DFT results

Task: estimate the r²SCAN result for Sc₂WCoOs₄B₂ [P2/m].
Answer: formation energy -0.44 eV/atom

Q: What does r2SCAN+rVV10 give for La₂FeRhTe₆ [P2₁/m]?
A: The formation energy is -1.05 eV/atom.

Q: What does r²SCAN give for Sr₂Zn₂TiN₄ [P1̄]?
A: The formation energy is -0.93 eV/atom.

Task: estimate the r²SCAN result for TaPd₂Ge₃ [I4/mmm].
Answer: formation energy -0.15 eV/atom

Q: What does r²SCAN give for La₅In₃ [P6₃/mcm]?
A: The formation energy is -0.48 eV/atom.

Q: What does r²SCAN give for Na₃Li₂Fe₃Zr₂Ti₂O₁₅ [P3]?
A: The formation energy is -2.56 eV/atom.

Q: What does r²SCAN give for ScTa₆Ge [Cmcm]?
A: The formation energy is -0.22 eV/atom.

Q: What does r²SCAN give for Ti₁₅CrCu₈O₄ [R3̄m]?
A: The formation energy is -0.94 eV/atom.

Q: What does r2SCAN+U give for Sr₃Co₂O₆ [Ccce]?
A: The formation energy is -2.28 eV/atom.

Task: estimate the PBEsol result for MgCoC [P4/nmm].
Answer: formation energy 0.16 eV/atom

Q: What does r²SCAN give for MgNb₃O₆ [P6₃22]?
A: The formation energy is -2.70 eV/atom.

Q: What does r²SCAN give for Ti₃MoN₅ [P2/m]?
A: The formation energy is -1.44 eV/atom.